{"compound": "TiAgSmO4", "space_group": "P-42_1m, no. 113", "method": "r2SCAN", "ΔEf [eV/atom]": -2.81}
{"compound": "ZnSnGeO5", "space_group": "C2/c", "method": "HSE06", "computed VBM–CBM gap [eV]": 3.83}